Simulation summary

Compound, Space group, Functional, SOC-induced valence-band spin splitting [meV], Valence-band spin-splitting coefficient α [eV Å], Spin-splitting energy ΔE (CB) [meV], Conduction-band spin-splitting coefficient α [eV Å]
C16H20CaO12P2, P-1, r²SCAN with spin–orbit coupling, 0.00, 0.00, 0.00, 0.00